Computed values

GaAlSbBi in P3m1, no. 156, +1.5% biaxial strain parallel to (0001), zero out-of-plane strain by PET-OMat-S (machine-learned potential) (remark: without LO-TO splitting) => top zone-centre optical mode 284 cm^-1